Simulation summary

Task: estimate the r²SCAN + transition-state theory result for interstitial H in amorphous In-Sn-Zn-O with an In:Sn:Zn atomic ratio of 3:1:2 (N = 145 atoms, sample 3) (remark: a learned potential made the glass; not checked against measurements).
Answer: isotope ratio of diffusion coefficients DH/DD at T = 100 °C 1.8, isotope ratio of diffusion coefficients DH/DD at T = 200 °C 1.7, isotope ratio of diffusion coefficients DH/DD at T = 300 °C 1.6 and isotope ratio of diffusion coefficients DH/DD at T = 400 °C 1.5

Q: What does r²SCAN + transition-state theory give for interstitial H in amorphous In-Ga-Mg oxide (In:Ga:Mg = 1:1:1) (154-atom sample no. 3) (remark: a learned potential made the glass; not checked against measurements)?
A: The isotope ratio of diffusion coefficients DH/DD at T = 100 °C is 2.3, the isotope ratio of diffusion coefficients DH/DD at T = 200 °C is 1.9, the isotope ratio of diffusion coefficients DH/DD at T = 300 °C is 1.7 and the isotope ratio of diffusion coefficients DH/DD at T = 400 °C is 1.6.

Q: What does r²SCAN + transition-state theory give for interstitial H in a-InGaZnO₄ at a reduced density of 5.24 g/cm³ (N = 168 atoms, sample 2) (remark: a learned potential made the glass; not checked against measurements)?
A: The isotope ratio of diffusion coefficients DH/DD at T = 100 °C is 2.6.